## YSc (C2/m, No. 12)
r²SCAN results
largest spin moment within a sphere: 0.24 μB

## YSc2 (R-3m, No. 166)
r²SCAN results
largest spin moment within a sphere: 0.38 μB